Simulation summary

When TiSi2 (Cmcm) is measured, the band gap is 0 eV (C49, metallic, no gap).
Task: estimate the HSE12s result for C49-TiSi$_2$.
Answer: calculated E$_g$ 0.0 eV

Task: estimate the DFT-HSE06 result for Pt at the Ni position (Pt$_{Ni}$) in ZnCuNiSr (R3m) (sublattice concentration 1/8) (remark: doubtful: it includes the strain energy of another functional's geometry).
Answer: energy of substitution -1.6 eV